DFT results

## sinoite (Si2N2O), (0 1 0) surface plane, 11.0 Å film
PBEsol results
electron affinity (EA): 3.11 eV

## ordered SrZr0.5Ti0.5O3(1 0 0) surface (space group I4/m, No. 87), 11.2 Å film
vdW-DF results
electron affinity (EA): 2.91 eV